compound & space group & case & theory & remark & result \\
\hline
LuBiO$_{4}$ & C2/c & - & M06-SX & - & computed minimum direct band gap 2.807 eV \\
Ag3AuTeSe & R3 & - & PET-OMat-S (machine-learned potential) & - & maximum zone-centre vibrational frequency of the computational cell 199.5 cm⁻¹; Ag$_{3}$AuSe$_{2}$–Ag$_{3}$AuTe$_{2}$ mixing energy (R32 endmembers as reference) -2.514 meV per atom \\
RhPt$_{2}$ & Immm & - & PBEsol & - & lowest ω$_{opt}$(Γ) (< 0 if imaginary) 112.2 cm⁻¹ \\
α-PbO2-type titanium(IV) oxide & - & biaxial ε$_{∥}$ = -0.5%, (001) plane & Buckingham (force field) & - & strain energy E$_{s}$ 0.629 meV per atom; mean in-plane stress σ$_{∥}$ (positive = tensile) -2.050 GPa \\
InGa$_{5}$TlSb$_{7}$ & R3m & - & HSE06 & - & heat of formation -0.18 eV atom⁻¹ \\
BaSrMgB$_{2}$S$_{6}$ & Cm & biaxial ε$_{∥}$ = -2%, (100) plane & PET-MAD-S 1.6 (machine-learned potential) & - & strain energy E$_{s}$ 6.259 meV per atom; mean in-plane stress σ$_{∥}$ (positive = tensile) -2.367 GPa \\
AgCuAl$_{2}$ & Cmme & - & PET-MAD-S 1.6 (machine-learned potential) & - & lowest ω$_{opt}$(Γ) (< 0 if imaginary) 74.25 cm⁻¹ \\
Nb4N5 & I4/m & +1.5% uniaxial strain along [100], other dimensions held & MACE-MPA-0 (machine-learned potential) & - & lowest ω$_{opt}$(Γ) (< 0 if imaginary) 87.87 cm⁻¹ \\
MgCd$_{2}$S$_{3}$ & P3m1 & biaxial ε$_{∥}$ = +3.6%, (0001) plane & PBEsol & - & directionally averaged hole effective mass (harmonic mean) 0.423 mₑ; strain energy E$_{s}$ 18.45 meV per atom; mean in-plane stress σ$_{∥}$ (positive = tensile) 3.473 GPa \\
Mo$_{8}$CrW & P-1 & - & PBEsol & - & speed of sound (longitudinal, polycrystalline) 6.380 km/s; polycrystalline shear wave velocity 3.384 km/s; θ$_{D}$^el 456.5 K \\
Ga$_{3}$AlBAs$_{5}$ & R3m & - & PET-MAD-S 1.6 (machine-learned potential) & - & heat of formation -0.28 eV atom⁻¹ \\
Al$_{4}$P$_{3}$As & P3m1 & - & GFN1-xTB (tight binding) & - & Hill shear modulus 34.82 GPa; isotropic Young's modulus in the Voigt–Reuss–Hill (VRH) scheme 89.44 GPa; second-order elastic constant C$_{11}$ 120.7 GPa; second-order elastic constant C$_{12}$ 50.79 GPa; second-order elastic constant C$_{13}$ 35.20 GPa; second-order elastic constant C$_{33}$ 137.9 GPa \\
Mg$_{3}$SnO & Pm-3m & - & vdW-DF2 & without LO-TO splitting & maximum zone-center phonon frequency (no LO-TO splitting) 277 cm⁻¹ \\
VTeCl & C2/m & - & r2SCAN+D3(BJ) & - & bulk modulus B 36 GPa \\
SnSi$_{7}$ & P-4m2 & at the lattice parameters of GeSi$_{7}$ & HSE12 & - & computed minimum direct band gap 0.935 eV \\
MgPtPdGa & Pmmm & - & PBEsol & - & ρ(300 K) 8.0 μΩ·cm \\
Al$_{2}$BAs$_{3}$ & I-4m2 & - & DSH & - & computed bandgap energy 1.62 eV \\
Hf$_{2}$ZrGa$_{3}$ & Cmmm & biaxial ε$_{∥}$ = +0.75%, (001) plane & HISS & - & computed bandgap energy 0.00 eV \\
InAl$_{3}$N$_{2}$As$_{2}$ & P3m1 & - & HSE06 & - & lowest ω$_{opt}$(Γ) (< 0 if imaginary) 52.25 cm⁻¹ \\
Ti$_{4}$C$_{2}$GeSn & P-6m2 & - & SCAN & - & computed bandgap energy 0.00 eV \\
HgCd$_{3}$SeTe$_{3}$ & P3m1 & - & PBEsol & - & volume 32.7 Å3/atom \\
Ba$_{2}$PdPtGe$_{6}$ & Amm2 & - & PBEsol & - & ρ 7.952 g/cc; mean NN distance 2.689 angstrom; lattice parameter a 6.417 angstrom; unit-cell edge length b 6.452 angstrom; cell length c 10.21 angstrom; average of the 17 shortest interatomic distances from the Ba site 3.451 angstrom \\
RbCoSe$_{2}$ & I-4m2 & - & PBEsol & - & lattice parameter a 3.963 angstrom; cell length c 12.39 angstrom; ρ 5.161 g/cc; mean NN distance 2.545 angstrom \\
IrSi$_{2}$ & Fm-3m & - & HISS & - & volume 14.9 Å3/atom \\
Pt$_{3}$Zn & P4/mmm & - & LDA & - & heat of formation -0.27 eV atom⁻¹ \\
CrC (chromium monocarbide) & Fm-3m & +1.6% equibiaxial strain in (110), other strain components zero & SOGGA & - & N(E) within ~0.2 eV of E$_{F}$ 1.103 states/eV per atom; mean carrier speed at the Fermi energy 2.672 10⁵ m/s; spin polarisation near the Fermi level 42.01 %; maximum atom-resolved spin moment 0.878 μ_B; strain energy E$_{s}$ 6.924 meV per atom; mean in-plane stress σ$_{∥}$ (positive = tensile) 9.307 GPa \\
W$_{3}$Mo & Pmm2 & - & r²SCAN & - & e-ph coupling constant 0.261; mean free path l$_{e}$ of conduction electrons at 300 K 11.34 nm \\
BaTaRuAs$_{2}$ & I-4m2 & - & optB86b-vdW & - & N(E) within ~0.2 eV of E$_{F}$ 0.576 states/eV per atom \\
MgSbSe$_{2}$I & C2/m & +1.6% strain along the [100] axis, no transverse cell relaxation & HSE06 & - & computed bandgap energy 1.92 eV \\
Ba$_{8}$SbP$_{3}$ & Amm2 & - & r²SCAN & - & maximum zone-centre vibrational frequency of the computational cell 198.8 cm⁻¹ \\
SrNi2As2 & P-3m1 & - & PBEsol+DMFT & - & largest long-lived d-shell local moment in the paramagnetic state 0.073 μ_B; largest instantaneous d-shell magnetic moment 1.025 μ_B; quasiparticle mass enhancement 1.264 \\
Pt$_{6}$MgAl & Fm-3m & - & r²SCAN & - & lattice parameter a 7.813 angstrom; ρ 17.01 g/cc; mean NN distance 2.762 angstrom \\